crystal; case; functional; remark; desorption energy (E_des) of the etch product [eV]
(100) HfF4; reaction Hf(CF3COO)4* → Hf vacancy + Hf(CF3COO)4(g) at a top Hf atom (originally bonded to 6 F), 1.52 nm² slab cell; r2SCAN+rVV10; "not checked against measurements; a state may be metastable"; 4.63
InF3(01-12); reaction In(dmae)* + 2 F* → In vacancy + InF2(dmae)(g) (dmae = 2-dimethylaminoethoxide) at a top In atom (originally bonded to 6 F), 1.17 nm² cell; RPBE//r2SCAN+rVV10; not checked against measurements; 2.66
CoCl2(10-14) with one added CoCl2 unit; reaction Co(NH3)2* + 2 Cl* → CoCl2(NH3)2(g) at the added Co atom (originally bonded to 4 Cl), 1.49 nm² cell; r2SCAN+rVV10; "not checked against measurements; another spin state is close in energy"; 1.76
α-AlF3(01-12) at its sixfold site; reaction Al(PEt3)* + 3 F* → Al vacancy + AlF3(PEt3)(g) at a top Al atom (originally bonded to 6 F), 1.92 nm² cell; ωB97M-V//r2SCAN+rVV10; "not checked against measurements; a state may be metastable"; 5.80
six-coordinated surface site of GaF3(01-12); reaction Ga(Me2amd)3* → Ga vacancy + Ga(Me2amd)3(g) (Me2amd = N,N'-dimethylacetamidinate) at a top Ga atom (originally bonded to 6 F), 2.01 nm² slab cell; RPBE//r2SCAN+rVV10; "not checked against measurements; a state may be metastable"; -0.57
bare bixbyite Y2O3(111); reaction Y(CF3COO)3* + 3 H* (on O) → Y vacancy holding 3 H + Y(CF3COO)3(g) at a top Y atom (originally bonded to 5 O), 1.94 nm² cell; HSE06-D3(BJ)//r2SCAN+rVV10; "not checked against measurements; a state may be metastable"; 6.33
SrF2(111); reaction Sr(PMe3)* + 2 F* → Sr vacancy + SrF2(PMe3)(g) at a top Sr atom (originally bonded to 7 F), 1.29 nm² cell; rev-vdW-DF2//r2SCAN+rVV10; not checked against measurements; 5.99
β-ZrF4(100) with one extra ZrF4 unit; reaction Zr(NH2)4* → Zr(NH2)4(g) at the added Zr atom (originally bonded to 6 F), 1.54 nm² slab cell; ωB97M-V//r2SCAN+rVV10; "not checked against measurements; a state may be metastable"; 3.91
amorphous-phase HfOF2; reaction Hf(acac)2* + 2 F* → Hf vacancy + HfF2(acac)2(g) at a top Hf atom (originally bonded to 6 F), 1.39 nm² slab cell; RPBE//r2SCAN+rVV10; "not checked against measurements; a state may be metastable; one site of one small amorphous model"; -0.24
LaCl3(10-10); reaction LaBr3* → La vacancy + LaBr3(g) at a top La atom (originally bonded to 8 Cl), 1.96 nm² cell; rev-vdW-DF2//r2SCAN+rVV10; not checked against measurements; 4.53
fluorinated α-Al2O3 (0001) surface with an F coverage of 10.2 nm⁻²; reaction Al(CH3CN)2* + 3 F* → Al vacancy + AlF3(CH3CN)2(g) at a top Al atom (originally bonded to 3 F and 3 O), reconstructed surface, 1.37 nm² cell; ωB97M-V//r2SCAN+rVV10; "not checked against measurements; a state may be metastable; the surface has many rebuilt forms, and lower ones may exist"; 5.80
F-terminated m-ZrO2(-111) (18.0 F nm⁻²); "reaction Zr(C2H5)2* + 2 F* → Zr vacancy + ZrF2(C2H5)2(g) at a top Zr atom (originally bonded to 6 F; already out on the surface, 6.4 Å from its lattice site), reconstructed surface, 1.33 nm² cell"; RPBE//r2SCAN+rVV10; "not checked against measurements; the surface has many rebuilt forms, and lower ones may exist; the surface is metastable, as it has a lower form"; -0.14
(110) CuCl; reaction Cu(PMe3)2* + Cl* → Cu vacancy + CuCl(PMe3)2(g) at a top Cu atom (originally bonded to 3 Cl), 1.60 nm² slab cell; ωB97M-V//r2SCAN+rVV10; "not checked against measurements; a state may be metastable; the whole slab distorted, so it may not be the real surface"; 2.30
SnF4(001); reaction Sn(dmae)3* + F* → Sn vacancy + SnF(dmae)3(g) (dmae = 2-dimethylaminoethoxide) at a top Sn atom (originally bonded to 6 F), 1.65 nm² cell; HSE06-D3(BJ)//r2SCAN+rVV10; "not checked against measurements; a state may be metastable; crowded by its periodic images"; 4.70
clean β-Ga2O3(010); reaction GaCl3(CH3CN)* + 3 H* (on O) → Ga vacancy holding 3 H + GaCl3(CH3CN)(g) at a top Ga atom (originally bonded to 3 O), 1.37 nm² slab cell; ωB97M-V//r2SCAN+rVV10; "not checked against measurements; a state may be metastable; the surface is metastable, as it has a lower form"; 3.00
NiO (100) surface, no adsorbates; reaction NiCl2(py)* + 2 H* (on O) → Ni vacancy holding 2 H + NiCl2(py)(g) (py = pyridine) at a top Ni atom (originally bonded to 5 O), 1.38 nm² slab cell; ωB97M-V//r2SCAN+rVV10; not checked against measurements; 3.09
(10-14) MgCl2; reaction Mg(CNCH3)* + 2 Cl* → Mg vacancy + MgCl2(CNCH3)(g) at a top Mg atom (originally bonded to 5 Cl), 1.56 nm² slab cell; HSE06-D3(BJ)//r2SCAN+rVV10; not checked against measurements; 3.27